Crystal  System  Theory  Remark  Result
alpha-Al2O3  Br_O, total magnetization (μB): 1 for q = +2, 0 for q = +1, metastable minimum for q = +2  DFT-HSE06  one charge is never the lowest (negative U)  ΔQ (+2/+1) 2.99 amu^½ Å; maximum atomic displacement between charge states +2 and +1 0.26 Å
Si  Zn_Si–B_Si, total magnetic moment 0 μB for q = -1 and 1 μB for q = -2  HISS  the pair isn't bound at some charges  ΔQ (-1/-2) 3.64 amu^½ Å; maximum atomic displacement between charge states -1 and -2 0.42 Å